DFT results

TiIn₂Cl₆ (Fm3̄m, cubic) by r²SCAN+rVV10 → E_f -1.55 eV atom⁻¹